[RPBE] carbon (C) [Fd-3m, #227]: calculated energy band gap = 4.29 eV; vs observed: band gap 5.48 eV (diamond, 298 K)
[GW (G₀W₀@PBE)] lithium zinc phosphide (LiZnP) [F-43m, #216], +1% uniaxial deformation along [001]: calculated energy band gap = 1.73 eV; vs observed: unstrained LiZnP (half-Heusler, F-43m): band gap 2.04 eV
[WC] Li2ZnOSe [P4/mmm] (remark: doubtful: the gap is so narrow that the bands may be crossed or inverted): calculated energy band gap = 0.10 eV
[GGA-PBEsol] GaAlS3 [Cm]: calculated energy band gap = 1.27 eV
[vdW-DF-cx] Si2CGe [P-6m2]: calculated energy band gap = 0.00 eV
[DFT-LDA] Sn2InAgLi4 [R-3m, #166], +1.5% uniaxial deformation along [11-20]: calculated energy band gap = 0.00 eV
[r²SCAN] Ta3Nb3V2N8 [P3m1], -1% uniaxial strain along [11-20]: calculated energy band gap = 0.00 eV
[r²SCAN] chalcopyrite copper aluminum selenide [I-42d, #122]: calculated energy band gap = 1.50 eV; vs observed: band gap 2.7 eV (chalcopyrite, direct)
[r²SCAN+D4] 3C-SiC [F-43m]: calculated energy band gap = 1.72 eV; vs observed: band gap 2.4 eV (3C, indirect, low temperature)
[BLYP] AlVN [P4/nmm, #129]: calculated energy band gap = 0.00 eV
[PW91] GaBP2 [P-4m2, #115]: calculated energy band gap = 0.38 eV
[r²SCAN+rVV10] TlY2CuS4 [Cmcm]: calculated energy band gap = 1.03 eV
[r²SCAN] TiHfMgSrO6 [F-43m, #216]: calculated energy band gap = 2.33 eV
[DFT-LDA] w-boron nitride [P63mc, #186]: calculated energy band gap = 4.93 eV; vs observed: BN (hexagonal, P63/mmc): band gap 5.8 eV (direct)
[GW (G₀W₀@PBE)] ordered AlP0.25Sb0.75 [P-4m2, #115]: calculated energy band gap = 1.38 eV
[GGA-PBEsol] NbTiO4 [P-421m, #113]: calculated energy band gap = 0.00 eV